r²SCAN+rVV10 with HSE06 band edges gives Fm-3m PbS(100) on P-4m2 InGaP2(100) [zincblende (110)] a hole barrier from PbS into InGaP2 of 0.27 eV. r²SCAN+rVV10 gives Ir(001) on Zr-ended Zr2SnC(0001) (211 MAX structure) a vertical distance across the interface of 2.35 Å.